Calculated properties

When the gas-phase reaction Zn(OiPr)2 + H2S → Zn(OiPr)(SH) + iPrOH is calculated with transition-state theory on PBE0-D3(BJ) (remark: not checked against measurements; the reactants first form a complex; the barrier from the reactants' complex may be much higher), the log10 of the reaction frequency per molecule (s⁻¹) in 100 Pa of co-reactant at 200 °C is 4.7, the log10 of the reaction frequency per molecule (s⁻¹) in 100 Pa of co-reactant at 300 °C is 4.2 and the log10 of the reaction frequency per molecule (s⁻¹) in 100 Pa of co-reactant at 400 °C is 3.9.
We ran PBE0-D3(BJ)//ωB97X-D3(BJ) on dissociative electron attachment to gas-phase InFI yielding I⁻ and InF (remark: not checked against measurements) and found that its thermodynamic energy threshold E_thr at 0 K is -2.11 eV.
When copper on the silicon site (CuSi) in Si2N2O [Cmc21] (charge 0, spin 3/2, about C1 symmetry, nucleus: Si with 1 O at 1.61 Å and 3 N at 1.71 to 1.77 Å, 3.16 Å from the atom with the most spin) is calculated with PBEsol on HSE06 geometries (remark: the isotropic part lacks core polarization), the ²⁹Si Fermi contact term is 2.78 MHz and the anisotropic ²⁹Si hyperfine constant b (A∥ = a + 2b) is -0.59 MHz.
When a free-standing (-111) film of 5 cation layers cut from monoclinic (P21/c) HfO2 (with 5 H2O taken up on each face per 44 Å² cell) is calculated with r²SCAN+rVV10 (remark: not checked against measurements), the average bond length d_avg of surface O coordinated to 3 metal atoms is 2.12 Å, the ⟨q_Bader⟩ of surface O_3c is -1.32 e, the average bond length d_avg of surface O coordinated to 4 metal atoms is 2.18 Å, the ⟨q_Bader⟩ of surface O_4c is -1.35 e, the average bond length of surface OH bonded to 1 metal atom is 2.12 Å and the ⟨q_Bader⟩ of μ_1-OH at the surface is -0.69 e.
When the reaction Si-O + NH3 → Si-NH2 + H-O of one molecule with one Si-O bond in FSG (SiOF) with 7 at.% F (modeled as Si36F8O68) (one typical bond, r = 1.62 Å, θ(Si–O–Si) = 141°, nearest neighbors of attacked Si: 4 O, of leaving O: 2 Si) is calculated with rev-vdW-DF2 on r²SCAN+rVV10 geometries (remark: not checked against measurements; the glass is a bond-switching model), the energy of the pre-reaction complex relative to the gas-phase molecule and the bare glass is -0.41 eV.
When HCOOH(a) → HCO(a) + OH(a) on the molybdenum (321) surface is calculated with harmonic transition-state theory on optB88-vdW//rev-vdW-DF2 (remark: the same calculation in rev-vdW-DF2 missed its lab check on barriers), the 200 °C forward rate constant, log10(k/s⁻¹) is 11.0, the 300 °C forward rate constant, log10(k/s⁻¹) is 11.3, the 400 °C forward rate constant, log10(k/s⁻¹) is 11.6, the log10 of the site-normalized backward rate constant in s⁻¹ at unit coverages, 300 °C is -5.6 and the log10 of the probability of reaction per surface impingement from the gas at 300 °C is 0.0.
When a freestanding 0.84-nm-thick (10-10)-oriented thin film of MoP [P-6m2] (6 atomic planes, asymmetric terminations, P-terminated upper surface with an ordered array of 9.7 Cl adatoms per nm², 300 K, current parallel to [1-210]) is calculated with PBEsol on rescaled r²SCAN geometries (remark: not checked against measurements; the adsorbed atoms are so close that they probably repel and overlap), the ballistic conductance per unit width at E − E_F = -0.2 eV is 6.66 G₀/nm, the ballistic conductance per unit width at E − E_F = -0.1 eV is 6.79 G₀/nm, the ballistic conductance per unit width at E − E_F = +0.1 eV is 7.95 G₀/nm and the ballistic conductance per unit width at E − E_F = +0.2 eV is 7.10 G₀/nm.
When EtOH adsorbed on Si(100)-(2×1), with one OH and one H on each dimer, and every OH on the same side of the row (coverage 0.85 × 10¹⁴ cm⁻², molecular state) is calculated with r²SCAN+rVV10, the substrate deformation energy E_def,sub is 0.08 eV, the ΔE_def of the adsorbate is 0.01 eV, the adsorbate-slab interaction energy, excluding deformation energies is -0.90 eV and the non-local van der Waals contribution to the adsorption energy is -0.19 eV.
When rock-salt MgO ((111) film clamped to the lattice of TiN, space group R-3m, pseudocubic axes a ≤ b ≤ c) is calculated with DFT (LDA) (remark: not checked against measurements; functionals give different space groups), the unit cell parameter a is 4.168 Å, the length of lattice vector b is 4.168 Å, the unit-cell dimension c is 4.168 Å, the V_cell/Z is 18.10 Å3 and the largest departure of a unit-cell angle from 90° is 0.2 degrees.
We ran HSE06+D3(BJ)//r²SCAN+rVV10 on an adsorbed molybdenum cluster of 6 atoms on single-layer WSe2 (most stable structure located, not reacted with the substrate) (remark: the same calculation in r2SCAN+rVV10 missed its lab check) and found that its E_b = [n E_adatom/slab − E_cluster/slab − (n − 1) E_slab]/n is 2.06 eV and its average binding energy per atom of the supported cluster, free-atom reference (positive = bound) is 3.08 eV.
We ran CCSD(T)//ωB97X-D3(BJ) on the gas-phase dissociative electron attachment e⁻ + Zn(SMe) → Zn + SMe⁻ (remark: not checked against measurements) and found that its thermodynamic energy threshold E_thr at 0 K is -0.85 eV.
We ran LC-ωPBE-D3(BJ)/SMD//B3LYP-D4 on HF2⁻ attack on the H-rich nitride or polysilazane model cluster SiH2(NH2)-NHSiH3 in water with rupture of the Si–N bond (3 added explicit waters, c(etchant) = 1 mol/L, along the associative path) (remark: this method missed its lab check) and found that its Int3 adduct free energy vs. free reactants (25 °C) is -3.6 kJ/mol and its ΔG_PC relative to isolated reactants (T = 25 °C) is -41.1 kJ/mol.